Computed values

| formula | system | functional | remark | result |
|---|---|---|---|---|
| Ti at the fcc Ir Σ7 (321)[-111] symmetric tilt GB | one solute atom per 0.83 nm² | r²SCAN | only its sign was checked against measurements | change in ideal work of separation per segregant atom, Rice-Wang thermodynamic model, segregant remaining at its as-fractured site (negative if embrittling) 0.25 eV; segregation-induced change in ideal work of fracture per unit area, solute staying at its as-cleaved site 0.05 J/m² |
| W on the Co site at the Σ11 (113)[1-10] symmetric tilt grain boundary in fluorite CoSi$_2$ | one solute atom per 0.94 nm² | r²SCAN | not checked against measurements; the fracture surfaces are metastable; the host has moments that may be an artifact | change in ideal work of separation per segregant atom, Rice-Wang thermodynamic model, segregant remaining at its as-fractured site (negative if embrittling) 0.68 eV; segregation-induced change in ideal work of fracture per unit area, solute staying at its as-cleaved site 0.12 J/m²; E$_{seg}$^FS (substitutional in bulk CoSi$_2$ → as-cleaved surface site, negative = bound) -1.20 eV |
| boron at the Σ5 (210)[001] symmetric tilt grain boundary in bcc molybdenum | one solute atom per 0.89 nm² | RPBE | only its sign in r2SCAN was checked against measurements | Rice-Wang change in work of separation per solute atom, solute at its most stable site on either fracture surface (negative if embrittling) 0.31 eV |
| H at the coincidence interface of Mo(110) with bcc Ta(110) | one solute atom per 0.63 nm², matched at 9:8 surface cells, rotated by 19.5°, Ta strained by 1.1% and 1.1% | r²SCAN | this method missed its lab check; an idealized interface, with no sites tried inside the Ta; an atom of the conductor has entered the other material | solute-induced change in the work of separation per solute atom in the Rice-Wang model, solute on the Ta side after fracture (negative = embrittling) -1.03 eV; ΔW$_{sep}$ (solute on the Ta fracture surface) -0.26 J/m² |
| Mg impurity at the fcc Cu Σ9[1-10](111)/(-1-15) asymmetric tilt grain boundary | one solute atom per 1.00 nm² | r²SCAN | only its sign was checked against measurements | change in ideal work of separation per segregant atom, Rice-Wang thermodynamic model, segregant remaining at its as-fractured site (negative if embrittling) -0.13 eV; segregation-induced change in ideal work of fracture per unit area, solute staying at its as-cleaved site -0.02 J/m² |
| P_Si at the (211) twin boundary in C11b WSi$_2$ | one solute atom per 0.85 nm² | r²SCAN | not checked against measurements | Rice-Wang change in work of separation per solute atom, solute at its most stable site on either fracture surface (negative if embrittling) -0.82 eV; change in work of separation per unit area (solute at its most stable site on either fracture surface) -0.15 J/m²; free-surface segregation energy ΔE$_{seg}$^FS in WSi$_2$, relative to the solute on a substitutional bulk site, for the most stable site on either fracture surface (negative = segregation favored) -1.38 eV |
| Cu(111)/bcc Ta(110) CSL heterointerface containing Bi | one solute atom per 0.78 nm², matched at 14:10 surface cells, rotated by 10.2°, Ta strained by 3.1% and -2.7% | GGA-PBEsol | the same calculation in r2SCAN missed its lab check; an idealized interface, with no sites tried inside the Ta; the conductor would break within itself first | solute-induced change in the work of separation per solute atom in the Rice-Wang model, solute on the Cu side after fracture (negative = embrittling) -1.99 eV |
| Ru substituting for Si at the (011) twin boundary in C54 TiSi2 | one solute atom per 1.13 nm², with a the shortest axis and c the longest | RPBE | not checked against measurements; the fracture surfaces are metastable | Rice-Wang change in work of separation per solute atom, solute at its most stable site on either fracture surface (negative if embrittling) -0.77 eV |
| NiAl (CsCl prototype), Σ5 (310)[001] symmetric tilt GB, Zr on Ni site | one solute atom per 0.78 nm² | GGA-PBEsol | not checked against measurements | change in ideal work of separation per segregant atom, Rice-Wang thermodynamic model, segregant remaining at its as-fractured site (negative if embrittling) 0.11 eV |
| Zn at the Cu(111)/β-Si$_3$N$_4$(0001) coincidence interface | one solute atom per 0.50 nm², matched at 9:1 surface cells, rotated by 0°, Si3N4 strained by -0.3% and -0.3% | r²SCAN | this method missed its lab check; an idealized interface, with no sites tried inside the Si3N4; the conductor would break within itself first; the fracture surfaces are metastable; includes a transfer of charge that parted faces wouldn't have | Rice-Wang embrittlement energy per solute atom, signed negative for embrittlers and positive for cohesion enhancers, solute ending up on the Si$_3$N$_4$ fracture surface 0.12 eV; ΔW$_{sep}$/A, solute on the Si$_3$N$_4$ fracture surface 0.04 J/m² |
| W substituting for Ir at the Σ3 (112)[1-10] symmetric tilt grain boundary in IrAl with the CsCl structure | one solute atom per 0.88 nm² | r²SCAN | not checked against measurements | change in ideal work of separation per segregant atom, Rice-Wang thermodynamic model, segregant remaining at its as-fractured site (negative if embrittling) 0.82 eV; segregation-induced change in ideal work of fracture per unit area, solute staying at its as-cleaved site 0.15 J/m²; E$_{seg}$^FS (substitutional in bulk IrAl → as-cleaved surface site, negative = bound) 0.57 eV |
| Sb substituting for Si at the coincidence interface of tetragonal WSi2(110) with Ti-terminated TiN(111) | one solute atom per 0.71 nm², matched at 4:9 surface cells, rotated by 0.2°, TiN strained by 1.2% and 0.4% | r²SCAN | this method missed its lab check; an idealized interface, with no sites tried inside the TiN; the conductor would break within itself first | Rice-Wang embrittlement energy per solute atom, signed negative for embrittlers and positive for cohesion enhancers, solute ending up on the TiN fracture surface -2.76 eV; ΔW$_{sep}$/A, solute on the TiN fracture surface -0.62 J/m² |